Calculated properties

r2SCAN+U predicts that Li2Co2(PO4)(P2O7) in P1 (element: Li) has a mean binding energy of the Li of 4.96 eV per atom, a mean voltage for removing all the Li of 4.96 V, a swelling with the Li, against the emptied crystal of 1.0 %, an energy above rivals with all the Li removed of 94 meV per atom and a mean voltage of taking out all its Li of 4.96 V.
r²SCAN gives Cs2Zn2(SO4)3 in P1 a formation energy of -1.7 eV per atom.
r²SCAN gives Fe6C in C2/m a formation energy of 0.1 eV per atom.
HSE06, on the structure from r2SCAN, of the electrons alone, at long wavelengths predicts that CuPN2 in I-42d has a refractive index in HSE06 of 2.331 and a birefringence in HSE06 of 0.017.